Calculated properties

| Formula | Space group | Case | Theory | Remark | Result |
|---|---|---|---|---|---|
| monoclinic As2Te3 | - | point defect Mn_As, on the 4i site with 6 Te neighbours at a mean 2.88 Å | DD-RSH-CAM | a further charge may be stable; this method missed its lab check | highest stable charge 0.00 e; lowest stable charge -1 e |
| dissociation of adsorbed SiH2I2 into SiH2I* and I* on Si-terminated MoSi2(112) (tetragonal phase) bearing 4.0 N(CH3)2 per nm² | - | 1.24 nm² cell | harmonic transition-state theory on optB88-vdW//rev-vdW-DF2 | the same calculation in rev-vdW-DF2 missed its lab check on clean surfaces' barriers; the barrier may be too high, as the path starts above the reactants' lowest state; the surface itself rearranges; the layer rearranges into a higher form than its reference, and a lower one may exist; DFT didn't follow the whole path | log10 of the forward rate constant in s⁻¹ (200 °C) -1.7; log10 of the forward rate constant in s⁻¹ (300 °C) 0.8; log10 of the forward rate constant in s⁻¹ (400 °C) 2.6; log10 of the backward rate constant in s⁻¹ (300 °C, per site at unit coverages) -5.5; log10 of the reaction probability per collision from the gas (300 °C, if the layer doesn't block it) -11.4 |
| an N vacancy near the interface of pseudomorphic Al0.5Ga0.5N on GaN(0001) | - | 4.1 Å into the Al0.5Ga0.5N from interface 2, the N face, (000-1), of GaN against Al0.5Ga0.5N, at a site bonded to 2 Al + 2 Ga | TASK | one site in one model; one charge is only metastable; the same calculation in HSE06 missed its lab check | transition level above valence band of GaN (+3/+2) -0.12 eV; transition level above valence band of GaN (+3/+1) -0.22 eV; transition level above valence band of GaN (+2/+1) -0.31 eV |
| 4H-SiC | P63mc | O_C–Ti_Si center, 4H polytype, charge -1, spin 1/2, on the hexagonal site of C and the quasi-cubic site of Si, about Cs symmetry, nucleus: Si with 4 C at 1.85 to 1.89 Å, 2.93 Å from the atom with the most spin, mean of 2 alike | PBEsol on HSE06 geometries | the isotropic part lacks core polarization | isotropic ²⁹Si hyperfine coupling a -24.8 MHz; axial ²⁹Si hyperfine coupling b (A∥ = a + 2b) -0.60 MHz |
| HCl attack on a Zr(OH)2F-OZr(OH)3 cluster representing ZrO2 with Zr–O bond rupture in aqueous medium | - | 3 further explicit waters, etchant at 1 mol/L, its parts already together, a path on which the metal first binds the new group | r2SCAN-D4/SMD//B3LYP-D4 | this method missed its lab check; the change with temperature is unreliable; the metal has fewer neighbors than in many solids, so may react far more easily than its film; the metal may hold too few waters; ωB97M-V's barriers on metals are below measured ones; forms with a further bridge, which can be much lower, were left out | log10 of the Eyring rate per bond in s⁻¹ (80 °C, 1 mol/L of preassociated etchant) 4.9 |
| Hf0.5Zr0.5O2:Y (12.5 cat%) in the monoclinic P21/c phase with compensating V_O on 3.12% of sites | - | clamped to the polar phase's (111) plane at +2% biaxial strain, in its own lowest orientation, one quasi-random Hf14Zr14Y4O62 cell | HSE06 on r2SCAN+rVV10 geometries | not checked against measurements; the polar phase is strongly distorted | highest filled level relative to the polar Pca21 film's (aligned at the anions) -0.18 eV; lowest empty level relative to the polar Pca21 film's (aligned at the anions) -0.28 eV |
| monoclinic HfO2 | P21/c | F_O–Mg_Hf center, charge 0, spin 1/2, on the O site with 3 Hf at a mean 2.08 Å, about C1 symmetry, nucleus: O with 3 Hf at 2.03 to 2.16 Å, 2.88 Å from the atom with the most spin | DFT-HSE06 | this charge is never the stable one | isotropic ¹⁷O hyperfine coupling a -4.80 MHz; axial ¹⁷O hyperfine coupling b (A∥ = a + 2b) -5.28 MHz; quadrupole coupling eQVzz/h of ¹⁷O -0.99 MHz; field-gradient asymmetry η 0.60; net spin on the atom (in its Voronoi cell) 0.029 electrons; net s spin on the atom (in its PAW sphere) 0.001 electrons |
| amorphous indium-gallium oxide (2:1 In:Ga) | - | Ga atom (bonded to 4 O; 3.65 Å from the defect) at an O vacancy (charge 0; the missing O was bonded to 3 In; nearest metals In at 1.7 Å, In at 2.0 Å, In at 2.2 Å, In at 3.2 Å and In at 3.3 Å) | DFT-r2SCAN | such values missed their lab check; a learned potential made the glass | quadrupole coupling C_Q of ⁷¹Ga 10.3 MHz; field-gradient asymmetry η 0.87 |